{"formula": "iron tin lead oxide (FeSnPb2O6)", "sg": "#146", "xc": "rev-vdW-DF2", "magnetic moment [Bohr magnetons per atom]": 0.20}
{"formula": "Pu2Pd2In intermetallic", "sg": "#127", "case": "(101) slab, 6.9 Å film", "xc": "DFT-PBEsol", "remark": "not the ground state", "magnetic moment [Bohr magnetons per atom]": 2.27}
{"formula": "Co7Ag intermetallic", "sg": "#8", "xc": "DFT-r2SCAN", "magnetic moment [Bohr magnetons per atom]": 1.57}
{"formula": "manganese rhodium phosphide (MnRhP)", "sg": "#62", "case": "(001) slab, 14.0 Å film", "xc": "rMS-RPBEl", "magnetic moment [Bohr magnetons per atom]": 1.12}
{"formula": "Ru3Co2Cu intermetallic", "sg": "#38", "case": "(010) slab, 6.6 Å film", "xc": "DFT-PBEsol", "magnetic moment [Bohr magnetons per atom]": 0.54}
{"formula": "MoIr", "case": "(110) film, about 10 Å thick ({100} on the underlying cubic axes), with Co for the outermost Ir", "xc": "DFT-PBEsol", "remark": "doubtful", "magnetic moment [Bohr magnetons per atom]": 0.13}
{"formula": "Pt2Co5Rh3Ni6 intermetallic", "sg": "#5", "xc": "DFT-r2SCAN", "magnetic moment [Bohr magnetons per atom]": 1.13}
{"formula": "FeCo3Ni3 intermetallic", "sg": "#160", "case": "(11-20) slab, 6.1 Å film", "xc": "DFT-PBEsol", "magnetic moment [Bohr magnetons per atom]": 1.45}
{"formula": "La4Al3FeC4N4", "sg": "I-42m", "xc": "rMS-RPBEl", "magnetic moment [Bohr magnetons per atom]": 0.11}
{"formula": "Sc4MnCrCo6 intermetallic", "sg": "#12", "xc": "BEEF-vdW", "magnetic moment [Bohr magnetons per atom]": 0.68}
{"formula": "iron cobalt silicide (FeCo4Si3)", "sg": "#65", "xc": "DFT-PBEsol", "magnetic moment [Bohr magnetons per atom]": 0.21}
{"formula": "L12 Mn3Sb(111) surface", "sg": "#221", "case": "8.7 Å film", "xc": "DFT-r2SCAN", "magnetic moment [Bohr magnetons per atom]": 2.77}
{"formula": "FePtCo2Mn8", "sg": "Pm", "xc": "DFT (LDA)", "remark": "doubtful: the run may have ended in a false, metastable or unconverged electronic or spin state", "magnetic moment [Bohr magnetons per atom]": 0.00}
{"formula": "MnAgAl2", "sg": "P4/mmm", "case": "(110) surface, 3.9 Å film", "xc": "r2SCAN+SOC", "magnetic moment [Bohr magnetons per atom]": 0.89}
{"formula": "barium platinum phosphide (Ba4PtP)", "case": "(001) slab, about 10 Å thick (on the ordered crystal's own axes), with Rh for the outermost Pt", "xc": "DFT-r2SCAN", "magnetic moment [Bohr magnetons per atom]": 0.06}
{"formula": "manganese gallium germanide (Mn2GaGe)", "sg": "#107", "xc": "HSE03", "magnetic moment [Bohr magnetons per atom]": 1.84}
{"formula": "FePt4Ni4 intermetallic", "sg": "#139", "xc": "mBEEF", "magnetic moment [Bohr magnetons per atom]": 0.90}
{"formula": "CrCo3 intermetallic", "sg": "#221", "xc": "DFT-r2SCAN", "remark": "doubtful: the cells may be in different spin or electronic states, so their differences needn't come from the stated change", "magnetic moment [Bohr magnetons per atom]": 1.06}
{"formula": "HCoOCl(11-20) surface", "sg": "#186", "case": "4.9 Å film", "xc": "DFT-PBEsol", "magnetic moment [Bohr magnetons per atom]": 0.75}
{"formula": "iron cobalt nickel germanide (Fe3Co2NiGe3)", "sg": "#38", "xc": "AM05", "magnetic moment [Bohr magnetons per atom]": 0.91}
{"formula": "zirconium chromium molybdenum phosphide (ZrCrMo5P4)", "sg": "#38", "xc": "v2-sregTM", "magnetic moment [Bohr magnetons per atom]": 0.18}
{"formula": "Hf2FeCu intermetallic", "sg": "#225", "case": "(110) slab, 8.9 Å film", "xc": "DFT-PBEsol", "magnetic moment [Bohr magnetons per atom]": 0.00}
{"formula": "manganese gallium silicide (Mn2Ga2Si)", "sg": "#164", "case": "(0001) slab, 14.9 Å film", "xc": "DFT-PBEsol", "magnetic moment [Bohr magnetons per atom]": 0.74}
{"formula": "scandium manganese silicide (ScMnSi)", "case": "(100) slab, about 8 Å thick (on the ordered crystal's own axes), with Cr for the outermost Mn", "xc": "DFT-PBEsol", "magnetic moment [Bohr magnetons per atom]": 0.76}